- m-hafnium oxide, pair made of Sn incorporated on the Hf sublattice and Y incorporated on the Hf sublattice, charge +1, spin 1, about C1 symmetry, nucleus: Hf with 7 O at 2.01 to 2.34 Å, 3.8 Å from the atom with the most spin: DD-PBE0 on HSE06 geometries net spin within the atom's Voronoi cell -0.016 electrons
- 4H-silicon carbide, pair made of Mg incorporated on the Si sublattice and an O interstitial, 4H polytype, charge -1, spin 1/2, on the quasi-cubic site of Si, about Cs symmetry, nucleus: C with 1 O at 1.35 Å, 2 Si at 1.81 Å and 1 Mg at 2.34 Å, with the most spin: r²SCAN on HSE06 geometries net spin within the atom's Voronoi cell 0.645 electrons